With r2SCAN+rVV10, we obtain for Pd<sub>2</sub>PtFeMn<sub>2</sub> (P4mm) (remark: not the ground state) a magnetic moment of 2.11 μB/atom.